First-principles data

formula	symmetry	system	theory	remark	result
diamond-cubic germanium	Fd-3m, No. 227	Nb at a substitutional site, net spin 1 μB at charge 0 and 2 μB at charge -1	r²SCAN	one charge would lose its carrier to a band; this method missed its lab check	transition level above valence band (0/-1) -0.01 eV; transition level below conduction band (0/-1) 0.46 eV
reaction of HF with Si(OSiH3)3(OP(O)(OH)2) in aqueous solution to form SiF(OSiH3)2(OP(O)(OH)2) and SiH3(OH)	-	undissociated molecules at 1 mol/L in pure water, no explicit solvent	ωB97M-V/SMD//B3LYP-D4	checked against only a few measurements; the continuum hydrates HF too weakly	Gibbs energy of reaction at 25 °C -23.6 kJ/mol; electronic energy of reaction -15.3 kJ/mol
the gas-phase ligand exchange AlH(CH3)2 + SiH2Cl2 → AlH(CH3)Cl + SiH2ClCH3	-	-	CCSD(T)//ωB97X-D3(BJ)	not checked against measurements	activation enthalpy at 298 K (from separated reactants, singlet path) 70.6 kJ/mol
vapor-phase SiCl2 insertion into a bond of WF6 producing W(SiCl2F)F5	-	-	transition-state theory with Eckart tunneling on CCSD(T)//ωB97X-D3(BJ)	the same calculation in ωB97M-V missed its lab check on rates; may be far slower at low pressure; its basis overbinds saddles with such heavy atoms, so the barrier is probably too low	log10 of the rate constant in cm³ molecule⁻¹ s⁻¹ (100 °C, high-pressure limit) -21.2; log10 of the rate constant in cm³ molecule⁻¹ s⁻¹ (200 °C, high-pressure limit) -19.7; log10 of the rate constant in cm³ molecule⁻¹ s⁻¹ (300 °C, high-pressure limit) -18.8; log10 of the rate constant in cm³ molecule⁻¹ s⁻¹ (400 °C, high-pressure limit) -18.1